Relaxed structures from a DFT study of SiClOCH(CH2N(CH3)2)(CH3) adsorbed on Ni/Si-terminated NiSi(010) (axes b < a < c)

They can include metastable forms and reference structures, such as a clean host or a free molecule. Learned potentials proposed many of the starting structures, and made any amorphous part.

A slab (C5ClH12NNi40OSi41), relaxed in rev-vdW-DF2 with the first 32 atoms held:
101
Lattice="11.2008 0 0 -5.6004 10.3126 0 0 0 25" pbc="T T F"
Ni 1.742 0.04 6
Ni 7.342 0.04 6
Si -0.473 0.931 6
Si 5.128 0.931 6
Ni 1.058 2.618 6
Ni 6.659 2.618 6
Si 3.273 3.509 6
Si 8.873 3.509 6
Ni 1.742 5.196 6
Ni 7.343 5.196 6
Si -0.473 6.087 6
Si 5.128 6.087 6
Ni 1.058 7.774 6
Ni 6.659 7.774 6
Si -2.328 8.666 6
Si 3.273 8.666 6
Si 2.328 1.647 7.682
Si 7.928 1.647 7.682
Ni -1.058 2.538 7.682
Ni 4.542 2.538 7.682
Si 0.473 4.225 7.682
Si 6.073 4.225 7.682
Ni -1.742 5.117 7.682
Ni 3.858 5.117 7.682
Si -3.273 6.803 7.682
Si 2.328 6.803 7.682
Ni -1.058 7.695 7.682
Ni 4.542 7.695 7.682
Si 0.473 9.382 7.682
Si 6.073 9.382 7.682
Ni -1.742 10.273 7.682
Ni 3.858 10.273 7.682
Ni 7.349 0.047 9.344
Ni 1.749 0.062 9.337
Si -0.453 0.929 9.334
Si 8.831 3.523 9.32
Si -0.424 6.09 9.31
Si -2.353 8.692 9.312
Si 5.097 0.964 9.377
Ni 1.08 2.627 9.406
Ni 6.628 2.635 9.366
Si 3.296 3.514 9.395
Ni 1.776 5.205 9.374
Ni 7.308 5.208 9.392
Si 5.093 6.076 9.384
Ni 1.095 7.791 9.371
Ni 6.634 7.771 9.355
Si 3.283 8.657 9.356
Ni -1.085 2.542 10.946
Ni -1.036 7.711 10.904
Si 7.969 1.641 10.987
Si 0.408 4.263 10.989
Ni -1.723 5.137 10.959
Si -3.21 6.856 10.985
Si 0.455 9.402 10.998
Si 6.052 9.373 10.968
Ni 3.879 10.244 11.008
Si 2.299 1.574 11.118
Si 6.036 4.214 11.073
Si 2.375 6.818 11.079
Ni 4.532 7.663 11.087
Ni -1.751 10.261 11.052
Ni 4.467 2.559 11.172
Ni 3.885 5.121 11.155
Ni 7.345 0.096 12.515
Ni 6.715 2.641 12.538
Ni 0.945 2.654 12.491
Ni 7.427 5.247 12.476
Ni 1.604 5.278 12.539
Ni 1.056 7.849 12.545
Si 5.257 0.9 12.614
Si 8.843 3.482 12.645
Ni 6.727 7.831 12.61
Si -0.504 0.957 12.692
Si 3.036 3.535 12.739
Si -0.518 6.172 12.676
Si -2.297 8.582 12.671
Ni -3.96 10.263 12.651
Si 5.32 6.083 12.771
Si 3.219 8.736 12.794
Si 5.341 9.117 13.879
O 4.533 5.864 14.236
H 5.483 3.279 14.624
H 3.994 1.287 14.836
H 2.221 1.55 14.791
N 3.384 3.327 14.832
H 7.123 5.075 15.065
H 2.36 5.175 15.134
C 3.17 1.905 15.221
H 1.341 3.708 15.217
C 4.746 3.726 15.32
C 4.979 5.229 15.434
C 2.316 4.136 15.487
C 6.43 5.505 15.808
H 6.608 6.586 15.868
Cl 5.5 9.202 15.995
H 4.335 5.644 16.23
H 3.136 1.827 16.32
H 4.899 3.269 16.314
H 2.447 4.097 16.581
H 6.654 5.059 16.789
